Calculated properties

Ca4Bi2O(001) on ZnO(10-10)
functional: r²SCAN+rVV10
work of separation (WoS): 1.14 J m⁻²
shortest distance across the interface: 2.22 Å
interfacial dipole shift: -0.443 eV

Sb2Te(0001) on Cu(111)
functional: r²SCAN+rVV10
work of separation (WoS): 1.41 J m⁻²
shortest distance across the interface: 2.67 Å
CPD: -0.445 eV

Al(100) on ScPtSb(100)
functional: r²SCAN+rVV10
remark: this method failed a lab check: work of separation
work of separation (WoS): 2.19 J m⁻²

Fm-3m Ag(100) on Immm Rb2PtS2(011)
functional: r²SCAN+rVV10 with HSE06 band edges
remark: this method failed a lab check: a barrier's change between two metals on one substrate
Ec − EF at the interface: 1.10 eV
EF − Ev at the interface: 1.31 eV

MnF2(101)/MoSe2(0001)
functional: r²SCAN+rVV10 with HSE06 band edges
valence band step from MoSe2 to MnF2: -1.23 eV
conduction band step from MoSe2 to MnF2: 2.18 eV

monolayer WTeS stacked on monolayer GaSe
functional: r²SCAN+rVV10 with HSE06 band edges
remark: this method failed a lab check: barrier for holes
valence band step from WTeS to GaSe: -0.314 eV

CaGa2Sb2O7 (R32, rhombohedral), (10-11) surface plane
functional: DFT (r2SCAN)
surface formation energy: 0.77 J m⁻²

LiC(011)/BaF2(110), lattice match 2
functional: r²SCAN+rVV10 with HSE06 band edges
valence band step from BaF2 to LiC: 3.24 eV
conduction band step from BaF2 to LiC: -0.949 eV

Fe(110) on WN(0001), lattice match 3
functional: r²SCAN+rVV10
work of separation (WoS): 5.97 J m⁻²
shortest distance across the interface: 2.41 Å
CPD: -0.313 eV

Pt on BP(001)
functional: DFT (r2SCAN)
interface energy per unit area: -0.637 J m⁻²

BaMgF4(010)/SiO2(100) (P41212)
functional: r²SCAN+rVV10 with HSE06 band edges
valence band step from SiO2 to BaMgF4: -0.346 eV
conduction band step from SiO2 to BaMgF4: 1.56 eV

TiC(001)/Os(0001) interface
functional: r²SCAN+rVV10
interfacial cleavage energy: 3.69 J m⁻²
Wad (capped at 2γ_metal): 3.69 J m⁻²
contact angle θ: 89.2 degrees
film–substrate separation: 1.53 Å

P21/m Nb2Se3(10-1) on Fm-3m TiC(100)
functional: r²SCAN+rVV10
work of separation (WoS): 0.535 J m⁻²
shortest distance across the interface: 2.90 Å
CPD: 0.225 eV

La5Si3 on Ge(001)
functional: r²SCAN with HSE06 band edges
Ec − EF at the interface: 0.417 eV
EF − Ev at the interface: 0.235 eV

Ar(100)/BaS(100)
functional: r²SCAN+rVV10 with HSE06 band edges
valence band step from BaS to Ar: -6.06 eV
conduction band step from BaS to Ar: 1.29 eV

HoTe(100) deposited on BaZrO3(100), lattice match 2
functional: r²SCAN+rVV10 with HSE06 band edges
remark: this method failed a lab check: a barrier's change between two metals on one substrate; 4f levels left out
Ec − EF at the interface: 0.518 eV
EF − Ev at the interface: 4.16 eV